Calculations on CaVP2O8 [C2/m] with r2SCAN+U yield a bulk modulus B of 83 GPa.